{"formula": "GaZrSc₂N", "sg": "No. 123", "case": "Va_Sc×, 30-atom cell, from the pure elements", "xc": "r2SCAN", "ΔE_f [eV]": 1.70}
{"formula": "Ag₆Pt₅ (001) surface", "sg": "No. 12", "case": "13.3 Å film", "xc": "HSE12", "remark": "doubtful: it includes the strain energy of another functional's geometry", "γ_surf [J/m2]": 1.20}
{"formula": "Fe7PtNi6", "sg": "P4/mmm", "xc": "PBEsol", "lattice parameter along the a axis [Å]": 2.527, "lattice constant c [Å]": 24.62}
{"formula": "AlGa₂B₂P₅ (010) surface", "sg": "No. 8", "case": "5.3 Å film", "xc": "MS1", "remark": "doubtful: it includes the strain energy of another functional's geometry", "γ_surf [J/m2]": 1.02}
{"formula": "YLaCa₂ (110) surface", "sg": "No. 99", "case": "7.9 Å film", "xc": "PBEsol", "density of states within about 0.2 eV of the Fermi energy [states/eV per atom]": 1.470}
{"formula": "CoIr₃La₂Si₄", "sg": "No. 115", "case": "Va_Si× (next to 2 Co, 2 Ir and 1 Si), 30-atom cell", "xc": "r2SCAN", "density of states within about 0.4 eV of the Fermi energy [states/eV per atom]": 0.461}
{"formula": "BSF", "sg": "No. 38", "case": "Sᵢ×, 24-atom cell", "xc": "DD-r2SCANH", "calculated maximum bandgap in the neighbourhood of the Fermi energy [eV]": 4.421, "calculated energy gap between occupied and unoccupied states [eV]": 4.421}
{"formula": "Bi₂AsTe (101̄0) surface", "sg": "No. 166", "case": "3.9 Å film", "xc": "PBEsol", "γ_surf [J/m2]": 0.45}